compound, symmetry, theory, result
Ti2CuIn, "P4/mmm, tetragonal", r²SCAN, magnitude of the Cu quadrupole coupling constant 23.0 MHz; position of the highest-frequency peak in the copper NQR spectrum 11.5 MHz; Vzz at the In nucleus -12.5 ×10²¹ V/m²; In quadrupolar asymmetry parameter ηQ 0.00; magnitude of the In quadrupole coupling constant 234 MHz; position of the highest-frequency peak in the indium NQR spectrum 39.0 MHz
La2Pd4Ge3Bi, P-4m2, r²SCAN, magnitude of the Bi quadrupole coupling constant 445 MHz; position of the highest-frequency peak in the bismuth NQR spectrum 74.2 MHz
CsVPS5, "P-1, triclinic", r2SCAN+rVV10, magnitude of the V quadrupole coupling constant 5.76 MHz; position of the highest-frequency peak in the vanadium NQR spectrum 1.23 MHz; Vzz at the P nucleus -2.33 ×10²¹ V/m²; P quadrupolar asymmetry parameter ηQ 0.55
strontium pyroarsenate, "C2/m, monoclinic", r²SCAN, magnitude of the As quadrupole coupling constant 122 MHz; position of the highest-frequency peak in the arsenic NQR spectrum 60.9 MHz
LiSr3As2H, "Pnma, orthorhombic", r²SCAN, magnitude of the H quadrupole coupling constant 0.0017 MHz; position of the highest-frequency peak in the hydrogen NQR spectrum 0.0013 MHz
CaIn2, "Imma, orthorhombic", r²SCAN, magnitude of the In quadrupole coupling constant 63.3 MHz; position of the highest-frequency peak in the indium NQR spectrum 10.3 MHz
MgAg6Ga, "P4/mmm, tetragonal", r²SCAN, magnitude of the Ga quadrupole coupling constant 2.59 MHz; position of the highest-frequency peak in the gallium NQR spectrum 1.29 MHz
Hf2ZrNiPd3As4, "Pm, monoclinic", r²SCAN, magnitude of the Ni quadrupole coupling constant 15.8 MHz; position of the highest-frequency peak in the nickel NQR spectrum 8.04 MHz
Ba2ZnF8, "C2/m, monoclinic", r²SCAN, magnitude of the Zn quadrupole coupling constant 6.03 MHz; position of the highest-frequency peak in the zinc NQR spectrum 1.62 MHz
Ta4NiGe, "P4/mcc, tetragonal", r²SCAN, magnitude of the Ni quadrupole coupling constant 30.0 MHz; position of the highest-frequency peak in the nickel NQR spectrum 15.0 MHz; Vzz at the Ge nucleus 10.6 ×10²¹ V/m²; Ge quadrupolar asymmetry parameter ηQ 0.00; magnitude of the Ge quadrupole coupling constant 50.1 MHz; position of the highest-frequency peak in the germanium NQR spectrum 8.35 MHz
barium titanium sulfide, "P21/m, monoclinic", r2SCAN+rVV10, magnitude of the Ti quadrupole coupling constant 10.3 MHz; position of the highest-frequency peak in the titanium NQR spectrum 2.11 MHz
HfTiNbPt, "P4mm, tetragonal", r²SCAN, magnitude of the Ti quadrupole coupling constant 8.30 MHz; position of the highest-frequency peak in the titanium NQR spectrum 1.78 MHz; Vzz at the Nb nucleus 8.00 ×10²¹ V/m²; Nb quadrupolar asymmetry parameter ηQ 0.00; magnitude of the Nb quadrupole coupling constant 61.9 MHz; position of the highest-frequency peak in the niobium NQR spectrum 10.3 MHz
BaSrAgZn, Amm2, r²SCAN, magnitude of the Zn quadrupole coupling constant 10.2 MHz; position of the highest-frequency peak in the zinc NQR spectrum 3.07 MHz
C13H11BrO2S, P-1, r2SCAN+rVV10, magnitude of the Br quadrupole coupling constant 548 MHz; position of the highest-frequency peak in the bromine NQR spectrum 275 MHz
C6H15ClN2O, "P21, monoclinic", r2SCAN+rVV10, magnitude of the Cl quadrupole coupling constant 6.66 MHz; position of the highest-frequency peak in the chlorine NQR spectrum 3.43 MHz
Sc2MgSiC, "P4/mmm, tetragonal", r²SCAN, magnitude of the Mg quadrupole coupling constant 24.5 MHz; position of the highest-frequency peak in the magnesium NQR spectrum 7.35 MHz; Vzz at the Si nucleus -0.27 ×10²¹ V/m²; Si quadrupolar asymmetry parameter ηQ 0.00; Vzz at the C nucleus 1.28 ×10²¹ V/m²; C quadrupolar asymmetry parameter ηQ 0.00